DFT results

1. 4H-SiC [P63mc], B on C's site next to Si on C's site, 4H polytype, charge +1, C1 symmetry, atom: the defect's B, with 4 Si as neighbours: RPBE at r²SCAN's lattice single-atom (Einstein) wavenumber (stiffest axis, with all other atoms held) 790 cm-1